Within r2SCAN+D4, Si₄(NH₃)H₃NBr₈ (P1) (spin-unpolarized) is found to have a formation energy per atom of -0.59 eV/atom.
Within r2SCAN+rVV10, RbFeZnAs₂ (I4̄m2) is found to have a maximum local magnetic moment of 3.25 μ_B, a J_s of 0.00 T and an energy gain of the FM state over the most stable alternative spin configuration of -391 meV per magnetic atom.
AgRhSe2 (R-3m) was studied in r2SCAN, where its formation energy per atom equals -0.30 eV/atom.
Within G0W0@r2SCAN, YH₃ (P6₃) is found to have a G0W0-corrected r2SCAN minimum direct band gap of 1.31 eV and an E_g,dir − E_g (G0W0 on r2SCAN) of 0.00 eV. As measured, YH3 (hexagonal, P-3c1) has an optical gap of 2.63 eV.
Within r2SCAN, Ba₂LaVO₆ (Cmc2₁) (spin-unpolarized) is found to have a theoretical density of 5.06 g/cm³ and an E_coh of 6.18 eV/atom.
Cs₂CrSnCl₆ (C2/c) was studied in r2SCAN+U+rVV10, where its maximum local magnetic moment equals 3.43 μ_B, its J_s equals 0.00 T and its energy gain of the FM state over the most stable alternative spin configuration equals -2 meV per magnetic atom.
MnCuSn (P63mc) was studied in r2SCAN, where its volume equals 17.7 A^3/atom.
SrPt₂Cu₃ (P6/mmm) was studied in r2SCAN, where its net magnetic moment μ equals 0.00 Bohr magnetons per atom.
MnPTe₃ (R3̄) was studied in PBE, where its magnetic polarisation J (μ_0M) from DFT-PBE equals 0.00 T.
BaTaNbO6 (P-31m) was studied in PBE, where its theoretical density equals 5.86 g/cm³, its energy relative to competing phases equals -4 meV/atom and its E_coh equals 6.91 eV/atom.
Mn₅Cu₈Sb (Cmmm) was studied in r2SCAN+rVV10, where its volume equals 13.4 A^3/atom.
Ra₂LaOsO₆ (Fm3̄m) was studied in PBE0, where its computed band gap equals 2.74 eV.
CuCrO₄ (I4̄) was studied in r2SCAN (remark: the magnetic order is undecided), where its net magnetic moment μ equals 0.17 Bohr magnetons per atom.
Within PBE, MgIn₂Te₄ (I4̄) is found to have a theoretical density of 4.91 g/cm³ and an E_coh of 2.75 eV/atom. Measurements on MgIn2Te4 (β-Cu2HgI4 type, I-42m) find a density of 5.39 g/cm³.
Within PBE, BeP2O6 (I4122) is found to have a theoretical density of 1.27 g/cm³, an energy relative to competing phases of 112 meV/atom and an E_coh of 5.46 eV/atom.
FeAl3 (P42/mnm) (compare: mixture) was studied in PBEsol against the same mixture, where its PBEsol energy relative to the mixture of competing phases equals -13 meV/atom.